Calculated properties

| Crystal | Symmetry | Case | Functional | Remark | Result |
|---|---|---|---|---|---|
| CrF3 | R-3c | - | r²SCAN+U | - | phonon mean free path at 50% cumulative lattice thermal conductivity at 300 K (BTE, r2SCAN+U) 34.5 nm; r2SCAN+U BTE 4ph share of heat-carrying phonon scattering at T = 300 K 6.4 % |
| Zr2SiSb3 | P2_1/m, #11 | - | r2SCAN meta-GGA | - | calculated bandgap energy 0.0 eV |
| Sc2Ti2O7 | C2/c, #15 | element: O, site: O5 | the Bethe-Salpeter equation for an X-ray absorption spectrum (on r²SCAN's bands) | at one of O's 7 sites | BSE absorption cross-section at the first O K-edge peak 1.73 Mb |
| CdSb2F8 | C2/c, #15 | carriers: electrons | HSE06 hybrid DFT | - | m_e* (HSE06, lightest direction) 0.603 m0; largest principal electron effective mass (HSE06) 1.70 m0; assured conduction-band density of states effective mass at the HSE06 level 1.00 m0; HSE06 Fermi surface complexity factor for electrons 1.1; assured electron complexity factor (HSE06) 1.1; HSE06 minimum direct CB1–CB2 splitting near the CBM 0.18 eV |